Crystal & Symmetry & Functional & Result \\
\hline
Y$_{6}$Mg$_{23}$Pt & Fm$\bar{3}$m & r2SCAN meta-GGA & unscreened free-carrier plasma energy ħω_p 2.30 eV; lowest volume plasmon energy E$_{p}$ 11.41 eV; Q$_{LSP}$ (−ε′/ε″) at 633 nm 0.65; solar-weighted absorptance of an optically thick sample 28 %; luminous transmittance of a 10 nm thick film 23 %; average interband contribution to Im(ε) in the 800–2500 nm range 59 \\
Ba$_{2}$MgAu$_{6}$Si & R$\bar{3}$m & r2SCAN meta-GGA & unscreened free-carrier plasma energy ħω_p 3.82 eV; minimum unscreened plasma energy over polarizations 1.99 eV; lowest volume plasmon energy E$_{p}$ 8.94 eV; Q$_{LSP}$ (−ε′/ε″) at 633 nm 0.50; solar-weighted absorptance of an optically thick sample 38 %; luminous transmittance of a 10 nm thick film 37 % \\
InSb-IV & Cmcm & r²SCAN+rVV10 & unscreened free-carrier plasma energy ħω_p 6.11 eV; minimum unscreened plasma energy over polarizations 3.63 eV; lowest volume plasmon energy E$_{p}$ 13.56 eV; Q$_{LSP}$ (−ε′/ε″) at 633 nm 0.23; solar-weighted absorptance of an optically thick sample 29 %; luminous transmittance of a 10 nm thick film 10 % \\
W$_{2}$Si & I4/mcm & r2SCAN meta-GGA & unscreened free-carrier plasma energy ħω_p 5.59 eV; minimum unscreened plasma energy over polarizations 4.84 eV; lowest volume plasmon energy E$_{p}$ 23.83 eV; solar-weighted absorptance of an optically thick sample 41 %; luminous transmittance of a 10 nm thick film 20 %; spectral extent of optical hyperbolicity 0.00 eV \\
Mg$_{4}$HfAu$_{5}$ & P4/mmm & r2SCAN meta-GGA & unscreened free-carrier plasma energy ħω_p 6.70 eV; minimum unscreened plasma energy over polarizations 5.91 eV; Q$_{LSP}$ (−ε′/ε″) at 633 nm 1.3; solar-weighted absorptance of an optically thick sample 21 %; luminous transmittance of a 10 nm thick film 26 %; spectral extent of optical hyperbolicity 0.00 eV \\
YCu$_{3}$Au$_{2}$ & P6/mmm & r2SCAN meta-GGA & unscreened free-carrier plasma energy ħω_p 6.00 eV; minimum unscreened plasma energy over polarizations 4.97 eV; lowest volume plasmon energy E$_{p}$ 5.62 eV; Q$_{LSP}$ (−ε′/ε″) at 633 nm 0.74; solar-weighted absorptance of an optically thick sample 31 %; luminous transmittance of a 10 nm thick film 41 % \\
La$_{3}$Y$_{2}$Ag$_{3}$ & Immm & r2SCAN meta-GGA & unscreened free-carrier plasma energy ħω_p 3.24 eV; minimum unscreened plasma energy over polarizations 2.36 eV; lowest volume plasmon energy E$_{p}$ 10.82 eV; Q$_{LSP}$ (−ε′/ε″) at 633 nm 0.29; solar-weighted absorptance of an optically thick sample 40 %; luminous transmittance of a 10 nm thick film 30 % \\
Sc$_{2}$NbN$_{3}$ & Pnma & r2SCAN meta-GGA & unscreened free-carrier plasma energy ħω_p 5.36 eV; minimum unscreened plasma energy over polarizations 3.89 eV; lowest volume plasmon energy E$_{p}$ 2.35 eV; width of the transparent region above the plasmon frequency 0.01 eV; Q$_{LSP}$ (−ε′/ε″) at 633 nm 2.0; solar-weighted absorptance of an optically thick sample 35 % \\
Ca3Cu4Sn4 & C2/m & r2SCAN meta-GGA & unscreened free-carrier plasma energy ħω_p 4.31 eV; minimum unscreened plasma energy over polarizations 3.28 eV; lowest volume plasmon energy E$_{p}$ 12.57 eV; Q$_{LSP}$ (−ε′/ε″) at 633 nm 0.29; solar-weighted absorptance of an optically thick sample 43 %; luminous transmittance of a 10 nm thick film 38 % \\
Mg$_{3}$Ga$_{13}$ & Amm2 & r2SCAN meta-GGA & unscreened free-carrier plasma energy ħω_p 6.99 eV; minimum unscreened plasma energy over polarizations 6.83 eV; lowest volume plasmon energy E$_{p}$ 13.62 eV; Q$_{LSP}$ (−ε′/ε″) at 633 nm 2.2; solar-weighted absorptance of an optically thick sample 10 %; luminous transmittance of a 10 nm thick film 9 % \\
BaCuGe & P2$_{1}$3 & r2SCAN meta-GGA & unscreened free-carrier plasma energy ħω_p 1.88 eV; lowest volume plasmon energy E$_{p}$ 0.99 eV; width of the transparent region above the plasmon frequency 0.00 eV; solar-weighted absorptance of an optically thick sample 52 %; luminous transmittance of a 10 nm thick film 26 %; average interband contribution to Im(ε) in the 800–2500 nm range 21 \\
La$_{2}$RuRh$_{3}$Si$_{4}$ & P$\bar{4}$m2 & r2SCAN meta-GGA & unscreened free-carrier plasma energy ħω_p 3.59 eV; minimum unscreened plasma energy over polarizations 3.10 eV; solar-weighted absorptance of an optically thick sample 47 %; luminous transmittance of a 10 nm thick film 32 %; average interband contribution to Im(ε) in the 800–2500 nm range 24 \\